Compound & Space group & System & Theory & Surface energy averaged over both terminations [J m⁻²] & Mean surface stress (fxx + fyy)/2 (tension positive) [N/m] \\
\hline
SmLiGe & No. 189 & (10-10) facet, top layer SmLiGe, then Li and, on the other side, top layer Li, then Ge & r2SCAN & 1.25 & -0.5 \\
AgCuSnTe3 & P21/m & (001) surface, ending in CuTe over CuTe and, on the other side, ending in Sn over AgTe2 & r2SCAN+rVV10 & 0.29 & 0.3 \\